Calculated properties

formula; symmetry; theory; remark; result
NbSe2; P63/mmc; r2SCAN+rVV10; -; "E_exfol 22.3 meV/Å^2; exfoliation energy per atom 78 meV per atom; single-layer ionisation potential 5.60 eV; electron affinity EEA of the free-standing monolayer 5.52 eV"
Pm2GeCl2; No. 166; r2SCAN+rVV10; 4f levels left out; "E_exfol 12.7 meV/Å^2; exfoliation energy per atom 38 meV per atom; exfoliation energy for a more favorable stacking order 14.2 meV/Å^2; single-layer ionisation potential 4.61 eV"
NiPdNbTe3; No. 11; r2SCAN+rVV10; -; "E_exfol 23.0 meV/Å^2; exfoliation energy per atom 80 meV per atom; single-layer electronic density of states at the Fermi energy 0.29 per eV per atom; monolayer work function 4.77 eV; layer height h from lowest to highest nucleus 3.95 angstrom"
AcIF2; No. 164; r2SCAN+rVV10; -; "E_exfol 12.1 meV/Å^2; exfoliation energy per atom 25 meV per atom; exfoliation energy for a more favorable stacking order 12.3 meV/Å^2"
YB; No. 166; r2SCAN+rVV10; -; "E_exfol 127.7 meV/Å^2; exfoliation energy per atom 308 meV per atom; single-layer electronic density of states at the Fermi energy 0.78 per eV per atom; monolayer work function 3.86 eV; layer height h from lowest to highest nucleus 3.78 angstrom"
La2WTe6O18; P3c1; r2SCAN+rVV10; -; "E_exfol 29.8 meV/Å^2; exfoliation energy per atom 44 meV per atom; work function difference ΔΦ between the two faces of the monolayer 0.35 eV"
TlSbO2; No. 15; r2SCAN+rVV10; -; "E_exfol 20.6 meV/Å^2; exfoliation energy per atom 80 meV per atom; single-layer ionisation potential 5.38 eV"
Ba6RhIr; No. 12; r2SCAN+rVV10; -; "E_exfol 34.7 meV/Å^2; exfoliation energy per atom 241 meV per atom; single-layer electronic density of states at the Fermi energy 0.92 per eV per atom; monolayer work function 2.45 eV; net magnetic moment of the monolayer 0.57 μB per formula unit"
CdC12N2H10Br2; No. 2; r2SCAN+rVV10; -; "E_exfol 18.6 meV/Å^2; exfoliation energy per atom 37 meV per atom; single-layer ionisation potential 5.28 eV; electron affinity EEA of the free-standing monolayer 3.63 eV"
Ti2PTe2; No. 166; r2SCAN+rVV10; -; "E_exfol 23.0 meV/Å^2; exfoliation energy per atom 53 meV per atom; single-layer electronic density of states at the Fermi energy 0.39 per eV per atom; monolayer work function 5.07 eV; layer height h from lowest to highest nucleus 6.27 angstrom"
Zr2AsSe6; C2/m; r2SCAN+rVV10; -; "E_exfol 17.4 meV/Å^2; exfoliation energy per atom 71 meV per atom; exfoliation energy for a more favorable stacking order 19.4 meV/Å^2; single-layer electronic density of states at the Fermi energy 0.33 per eV per atom; monolayer work function 6.08 eV"
AgScI4; No. 10; r2SCAN+rVV10; -; "E_exfol 13.3 meV/Å^2; exfoliation energy per atom 68 meV per atom; single-layer ionisation potential 5.63 eV"
C18H10N4O4Zn; No. 2; r2SCAN+rVV10; -; "E_exfol 32.1 meV/Å^2; exfoliation energy per atom 24 meV per atom; single-layer ionisation potential 4.60 eV; electron affinity EEA of the free-standing monolayer 2.44 eV"
Sc4C2F3; No. 164; r2SCAN+rVV10; -; "E_exfol 18.8 meV/Å^2; exfoliation energy per atom 19 meV per atom; exfoliation energy for a more favorable stacking order 29.1 meV/Å^2; single-layer electronic density of states at the Fermi energy 0.30 per eV per atom; monolayer work function 3.68 eV"
MoNF3; No. 2; r2SCAN+rVV10; -; "E_exfol 10.3 meV/Å^2; exfoliation energy per atom 35 meV per atom; exfoliation energy of the unrelaxed monolayer 13.5 meV/Å^2; single-layer ionisation potential 8.95 eV"
Sb2AsP; No. 8; r2SCAN+rVV10; -; "E_exfol 29.4 meV/Å^2; exfoliation energy per atom 133 meV per atom; work function difference ΔΦ between the two faces of the monolayer 0.11 eV"
NiCrTe4; No. 12; r2SCAN+rVV10; -; "E_exfol 26.2 meV/Å^2; exfoliation energy per atom 113 meV per atom; exfoliation energy of the unrelaxed monolayer 34.1 meV/Å^2; exfoliation energy for a more favorable stacking order 28.4 meV/Å^2; single-layer electronic density of states at the Fermi energy 0.21 per eV per atom"
Ni3MnTe8; No. 12; r2SCAN+rVV10; -; "E_exfol 30.6 meV/Å^2; exfoliation energy per atom 133 meV per atom; exfoliation energy for a more favorable stacking order 31.0 meV/Å^2; single-layer electronic density of states at the Fermi energy 0.49 per eV per atom; monolayer work function 4.67 eV"
TaTeS; No. 11; r2SCAN+rVV10; -; "E_exfol 23.3 meV/Å^2; exfoliation energy per atom 87 meV per atom; exfoliation energy for a more favorable stacking order 24.3 meV/Å^2; single-layer electronic density of states at the Fermi energy 0.38 per eV per atom; monolayer work function 5.29 eV"
Mg2SCl2; P-3m1; r2SCAN+rVV10; -; "E_exfol 12.5 meV/Å^2; exfoliation energy per atom 29 meV per atom; single-layer ionisation potential 7.09 eV; electron affinity EEA of the free-standing monolayer 2.32 eV"
MnBr2; No. 166; r2SCAN+U+rVV10; -; "E_exfol 12.6 meV/Å^2; exfoliation energy per atom 54 meV per atom; single-layer ionisation potential 6.85 eV; electron affinity EEA of the free-standing monolayer 3.33 eV"
P2Te4O13; No. 14; r2SCAN+rVV10; -; "E_exfol 61.2 meV/Å^2; exfoliation energy per atom 87 meV per atom; exfoliation energy of the unrelaxed monolayer 80.2 meV/Å^2; single-layer ionisation potential 8.55 eV"
Hf2Se3S; P-3m1; r2SCAN+rVV10; -; "E_exfol 18.3 meV/Å^2; exfoliation energy per atom 73 meV per atom; single-layer ionisation potential 6.02 eV; electron affinity EEA of the free-standing monolayer 5.03 eV"
Co2VS3; No. 11; r2SCAN+rVV10; -; "E_exfol 21.8 meV/Å^2; exfoliation energy per atom 65 meV per atom; single-layer ionisation potential 5.49 eV; electron affinity EEA of the free-standing monolayer 5.18 eV; layer height h from lowest to highest nucleus 3.07 angstrom"